| formula | space group | system | method | DOS within ~0.4 eV of E_F [states/eV per atom] |
|---|---|---|---|---|
| Zr2NbAu | P4/mmm | neutral Nb vacancy, 32-atom cell | BEEF-vdW | 1.074 |